Formula  Space group  System  Functional  Remark  Result
tetragonal NbAs  I4₁md, No. 109  free-standing (001) slab, 0.59 nm thick,, 4 atomic layers, unlike faces with the top one Nb-terminated, with 8.3 F atoms/nm² adsorbed in an ordered layer on the top face  r²SCAN  magnetic here, unlike the bulk, perhaps spuriously; functionals differ widely on its moments  electronic density of states D(E_F) per atom of the conducting material 0.327 states/(eV atom)
uncovered (111) face of rhodium  -  In atom (in CH3In; bonded to C, and to 3 Rh of the surface) of reacted InMe3 (split into CH3In (on Rh) and 2 × CH3 (on Rh)), coverage 1.01 per nm²  PBEsol ΔSCF on r2SCAN+rVV10 geometries  not checked against measurements; other products may be lower  core-level In 3d5/2 binding-energy shift (relative to In bonded to 3 C in gaseous InMe3, after adding the adsorbate-free surface's work function) -1.49 eV
Si(100)-(2×1), with one H on each dimer atom  -  reaction BCl3 → BCl2* + Cl*, 1.18 nm² cell  optB88-vdW//r2SCAN+rVV10  r2SCAN+rVV10 missed its lab check on barriers  activation energy E_a referenced to the adsorbed state 1.75 eV; saddle-point energy relative to the isolated reactants 1.39 eV
N on O's site in amorphous In-Ga oxide (In:Ga = 1:5)  -  charge 0, with N bonded to Ga at 1.88 Å, Ga at 1.89 Å, Ga at 1.93 Å  r²SCAN  a learned potential made the glass  QTAIM charge of that N atom -1.17 e
atomistic model 2 of the all-amorphous SiO₂-on-InGaZnO₄ stack  -  O atom (bonded to 1 H at 1.00 Å, 1 Zn at 1.87 Å and 1 In at 2.03 Å; bonded to the added H; 5.1 Å into the amorphous InGaZnO4 from the interface) at W on Ga's site with added H (charge +4; 5.9 Å into the amorphous InGaZnO4 from the interface) in a stack  PBEsol ΔSCF on HSE06 geometries  atoms' shifts narrowly missed their lab check; one small model of the interface; includes a wider rearrangement of the stack  O 1s core-electron binding energy shift (ΔCEBE), zeroed at the interior average of the amorphous InGaZnO₄ film without the defect 1.55 eV; O 1s initial-state shift with respect to the average binding energy in the interior of the amorphous InGaZnO₄ without the defect 0.89 eV; screening contribution to the O 1s binding-energy shift with respect to the average inside the a-InGaZnO₄ without the defect 0.66 eV
TiBr₂* + H* → TiBr* + HBr* on Al-terminated Al₃Ti(110)  -  -  harmonic transition-state theory on rev-vdW-DF2  this method missed its lab check on barriers; the program warned about an electronic state  base-10 logarithm of the per-site reverse rate constant in s⁻¹ at 300 °C and unit coverages 10.7
reduced-density amorphous InGaZnO₄ (ρ = 5.53 g cm⁻³)  -  In atom (with a share of the trapped electrons; neighbours O at 2.16, 2.19 and 2.21 Å; nearest metal Zn at 2.99 Å; 2.16 Å from the defect) at an O vacancy holding one H (charge -1; as H on metal; the missing O was bonded to 1 In, 1 Ga and 2 Zn; nearest metals Ga at 1.9 Å, Zn at 2.0 Å, In at 2.2 Å, Zn at 2.7 Å and Ga at 3.5 Å)  r²SCAN  not checked against measurements; a learned potential made the glass; it may ionize in a larger cell; metals trap two of the electrons, and in HSE06 such forms are almost never as stable as charge +1; without the cell's charged background, about 0.2 eV higher per unit of positive charge; with the core hole its sign may differ  initial-state chemical shift of the In 1s binding energy from its mean in the defect-free film -0.13 eV; In 1s BE shift (initial state only, same atom, defective minus pristine) -0.19 eV
orthorhombic Y₂B₃C₂  Cmmm, No. 65  r2SCAN structure, axes a < c < b  PBEsol + Boltzmann transport with a constant mean free path  the same calculation in r2SCAN missed its lab check; a component's sign depends on the scattering that is assumed  ordinary Hall coefficient R_0 at 295 K in a weak field parallel to a (negative for electron-like carriers) 0.485 ×10⁻¹⁰ m³/C; ordinary R_H (B ∥ b, B → 0, 295 K) -1.10 ×10⁻¹⁰ m³/C; ordinary Hall resistivity per unit field ρ_H/B at 295 K for weak B along c (negative for electron-like conduction) 2.41 ×10⁻¹⁰ m³/C; ordinary R_H at 295 K (low-field limit, directional average, negative if electron-like) 0.598 ×10⁻¹⁰ m³/C
the first intermediate in the aqueous oxidation of the Ge-Si bond of Ge(OSiH3)2(SiH3)-SiH3 (a cluster model of SiGe under its native oxide) by HO2⁻  -  3 further explicit waters, etchant at 1 mol/L, multistep oxidation; at this point: with the bond whole  ωB97M-V/SMD//B3LYP-D4  -  WBI of the Ge–Si bond to the leaving group 0.47; central Ge atomic charge (IAO) 0.59 e; intrinsic atomic orbital (IAO) charge of the departing silicon 0.80 e
a-SiO₂ (4.1 OH/nm²)  -  tricarbonyl(trimethylenemethane)ruthenium adsorbed on a full inhibitor layer of benzotriazole (bound by benzotriazole + OH* → C6H4N3* + H2O; 2.1 per nm²), 1.45 nm² cell  HSE06-D3(BJ)//r2SCAN+rVV10  not checked against measurements; one patch of a glass that a learned potential made; the slab has a lower form  energy change on adsorption of the intact molecule (negative if bound) -0.84 eV
Cr substituting for Mo adjacent to V_Se in free-standing monolayer 2H-MoSe₂  -  -  rev-vdW-DF2  a lower bound, as the guest's own compounds aren't counted; not checked against measurements  ΔE_f, neutral charge state, Mo-rich, Cr supplied by bcc Cr 2.67 eV; ΔE_f, neutral charge state, Se-rich, Cr supplied by bcc Cr 1.74 eV
tetragonal Ni₂SrP₂  I4/mmm, No. 139  r2SCAN structure  HSE06 + Boltzmann transport with a constant mean free path  the same calculation in r2SCAN missed its lab check; so anisotropic that a polycrystal's value can lie far from the mean  effective carrier density derived from the magnitude of the averaged Hall coefficient at 295 K 42.1 ×10²² cm⁻³; Hall mobility per nm of mean free path at 295 K 0.134 cm² V⁻¹ s⁻¹